| formula | system | method | remark | charge state stable throughout the band gap of amorphous InGaZnO4 [e] |
|---|---|---|---|---|
| V_O with added F near the a-SiO2/a-InGaZnO4 interface | d_int = 1.3 Å (in a-InGaZnO4, from interface #1) | HISS | one site in one model; shallow levels aren't counted | 1 |